First-principles data

Task: estimate the HSE06 result for CoPS (space group Pmn21, #31) (uniaxial strain ∥ [100]: +2%) (remark: without LO-TO splitting).
Answer: highest phonon wavenumber at q = 0 (without LO–TO splitting) 503 cm-1